DFT results

1. the aqueous cleavage of the Si-H bond of Si(SiH3)(PH2)(OH)-H (a cluster model of silicon with phosphorus) by HF, 3 further explicit waters, etchant at 1 mol/L, associative path: ωB97M-V/SMD//B3LYP-D4 (remark: this method missed its lab check) gas-phase electronic contribution to the activation free energy at 25 °C 8.2 kJ mol⁻¹, implicit solvation contribution to the free energy barrier at 25 °C 12.4 kJ mol⁻¹, ΔZPE‡ at 25 °C -3.1 kJ mol⁻¹, thermal enthalpy term in the activation free energy at 25 °C 0.4 kJ mol⁻¹, −TΔS‡ at 25 °C 49.0 kJ mol⁻¹